Calculations on La<sub>2</sub>MgZn<sub>2</sub> in Cmmm with r2SCAN meta-GGA yield a La atomic magnetic moment μ(La) of 0.17 μ_B, a Mg atomic magnetic moment μ(Mg) of 0.03 μ_B and a Zn atomic magnetic moment μ(Zn) of 0.03 μ_B. Calculations on Pr<sub>3</sub>ReO<sub>8</sub> in P2<sub>1</sub>/c with HSE06 hybrid DFT (remark: 4f levels left out) yield a theoretical min. direct gap of 3.13 eV, a theoretical band gap with SOC of 3.01 eV and a theoretical spin-orbit-corrected direct band-gap energy of 3.01 eV. With r2SCAN meta-GGA, we obtain for YMgSn in I4/mmm a bulk modulus B<sub>0</sub> of 61 GPa. Calculations on BiCO3 in R-3m with r²SCAN+rVV10 yield an average Bi Bader charge of 1.44 e, an average C Bader charge of 2.34 e and an average O Bader charge of -1.26 e. With r2SCAN meta-GGA, we obtain for LiHf<sub>2</sub>S<sub>4</sub> in C2/m a theoretical energy gap of 0.00 eV. Calculations on Pt4Ga3Ge in Pm with r2SCAN meta-GGA yield a bulk modulus B<sub>0</sub> of 124 GPa. With r²SCAN+rVV10, we obtain for W2Te3Se in P-6m2 a B/G ratio of 1.27, a speed of longitudinal sound waves of 3.07 km s⁻¹, a shear sound velocity of 1.90 km s⁻¹, an average sound speed v<sub>avg</sub> of 2.09 km s⁻¹, a Debye temperature of 215 K and a κ<sub>ph</sub>,min of 0.46 W m-1 K-1. With r2SCAN meta-GGA, we obtain for SrPd3Si in Imma an Im ε<sub>inter</sub> at ħω = 3 eV of 10 and an Im ε<sub>inter</sub> at ħω = 5 eV of 4.0. With r²SCAN+rVV10, we obtain for CrPuO<sub>6</sub> in C2 an electron effective mass parallel to the layers of 10 m_0, an electron effective mass for density of states calculations of 14 m_0, an effective density of states in the conduction band at 300 K of 1.4e+21 cm⁻³, a ΔE to next CB (same spin) of 0.60 eV, a separation between the spin-up and spin-down conduction band minima of 0.36 eV and a m<sub>h</sub>* of 16 m_0. With r2SCAN meta-GGA, we obtain for CuMn<sub>4</sub>AlSe<sub>8</sub> in F-43m a volume dependence of the magnetic moment, ∂ln m/∂ln V of 0.51 and a bulk modulus B of 71.0 GPa. With r²SCAN+rVV10, we obtain for XeF<sub>2</sub> (xenon(II) fluoride) in I4/mmm a mean atomic volume of 20.1 Å³/atom. Calculations on C<sub>12</sub>H<sub>17</sub>BrO<sub>2</sub> in P-1 with r²SCAN+rVV10 yield a number of 2p electrons per carbon atom in filled states of 2.8, a mean energy of the filled carbon 2p states measured from the valence band edge of -4.56 eV, a number of 1s electrons per hydrogen atom in filled states of 0.7, a mean energy of the filled hydrogen 1s states measured from the valence band edge of -4.67 eV, a number of 2p electrons per oxygen atom in filled states of 4.6 and a mean energy of the filled oxygen 2p states measured from the valence band edge of -3.43 eV.